Calculated properties

Task: estimate the r²SCAN result for Pd8Au2B (Imm2).
Answer: volume-normalised absorption cross-section of a small spherical particle in water over 400–700 nm 17 μm²/μm³ and volume-normalised absorption cross-section of a small spherical particle in water over 700–1350 nm 4.7 μm²/μm³

Task: estimate the r²SCAN result for Pd2Pt8Ge (C2/m).
Answer: volume-normalised absorption cross-section of a small spherical particle in water over 400–700 nm 13 μm²/μm³ and volume-normalised absorption cross-section of a small spherical particle in water over 700–1350 nm 2.6 μm²/μm³

Task: estimate the r²SCAN result for CaNiGa (P4/nmm, no. 129).
Answer: volume-normalised absorption cross-section of a small spherical particle in water over 400–700 nm 26 μm²/μm³ and volume-normalised absorption cross-section of a small spherical particle in water over 700–1350 nm 7.2 μm²/μm³

Task: estimate the r²SCAN result for La<sub>2</sub>MgZr (P4/mmm, no. 123).
Answer: volume-normalised absorption cross-section of a small spherical particle in water over 400–700 nm 16 μm²/μm³ and volume-normalised absorption cross-section of a small spherical particle in water over 700–1350 nm 3.6 μm²/μm³

Q: What does r²SCAN give for TiIr<sub>4</sub>Ga<sub>3</sub> (Pmma, no. 51)?
A: The volume-normalised absorption cross-section of a small spherical particle in water over 400–700 nm is 11 μm²/μm³ and the volume-normalised absorption cross-section of a small spherical particle in water over 700–1350 nm is 4.3 μm²/μm³.

Task: estimate the r²SCAN result for Y<sub>2</sub>RhAgGa<sub>4</sub> (Amm2, no. 38).
Answer: volume-normalised absorption cross-section of a small spherical particle in water over 400–700 nm 16 μm²/μm³ and volume-normalised absorption cross-section of a small spherical particle in water over 700–1350 nm 5.6 μm²/μm³

Q: What does r²SCAN give for LaIrPO (P4/nmm, no. 129)?
A: The volume-normalised absorption cross-section of a small spherical particle in water over 400–700 nm is 11 μm²/μm³ and the volume-normalised absorption cross-section of a small spherical particle in water over 700–1350 nm is 7.4 μm²/μm³.

Task: estimate the r²SCAN result for La2RuZn2 (C2/m).
Answer: volume-normalised absorption cross-section of a small spherical particle in water over 400–700 nm 16 μm²/μm³ and volume-normalised absorption cross-section of a small spherical particle in water over 700–1350 nm 4.7 μm²/μm³

Q: What does r²SCAN give for NbMn<sub>4</sub>Al (F-43m, no. 216)?
A: The volume-normalised absorption cross-section of a small spherical particle in water over 400–700 nm is 11 μm²/μm³ and the volume-normalised absorption cross-section of a small spherical particle in water over 700–1350 nm is 3.0 μm²/μm³.

Task: estimate the r2SCAN+U result for Ni2MnIrO8 (Cmmm).
Answer: volume-normalised absorption cross-section of a small spherical particle in water over 400–700 nm 22 μm²/μm³ and volume-normalised absorption cross-section of a small spherical particle in water over 700–1350 nm 8.7 μm²/μm³

Q: What does r²SCAN give for Y<sub>2</sub>TaMnSi<sub>2</sub> (P-4m2, no. 115)?
A: The volume-normalised absorption cross-section of a small spherical particle in water over 400–700 nm is 14 μm²/μm³ and the volume-normalised absorption cross-section of a small spherical particle in water over 700–1350 nm is 6.0 μm²/μm³.

Task: estimate the r²SCAN result for Y<sub>5</sub>ScRu<sub>6</sub> (Immm, no. 71).
Answer: volume-normalised absorption cross-section of a small spherical particle in water over 400–700 nm 19 μm²/μm³ and volume-normalised absorption cross-section of a small spherical particle in water over 700–1350 nm 8.9 μm²/μm³

Q: What does r²SCAN give for Ca<sub>2</sub>Ag (C2/m, no. 12)?
A: The volume-normalised absorption cross-section of a small spherical particle in water over 400–700 nm is 66 μm²/μm³ and the volume-normalised absorption cross-section of a small spherical particle in water over 700–1350 nm is 4.2 μm²/μm³.

Q: What does r²SCAN give for Sr<sub>2</sub>Ni<sub>2</sub>In (Cmmm, no. 65)?
A: The volume-normalised absorption cross-section of a small spherical particle in water over 400–700 nm is 23 μm²/μm³ and the volume-normalised absorption cross-section of a small spherical particle in water over 700–1350 nm is 7.4 μm²/μm³.

Task: estimate the r²SCAN result for TaCoAl<sub>5</sub> (P4/mmm, no. 123).
Answer: volume-normalised absorption cross-section of a small spherical particle in water over 400–700 nm 16 μm²/μm³ and volume-normalised absorption cross-section of a small spherical particle in water over 700–1350 nm 6.9 μm²/μm³

Task: estimate the r²SCAN result for Y<sub>2</sub>AsS (R-3m, no. 166).
Answer: volume-normalised absorption cross-section of a small spherical particle in water over 400–700 nm 8.8 μm²/μm³ and volume-normalised absorption cross-section of a small spherical particle in water over 700–1350 nm 30 μm²/μm³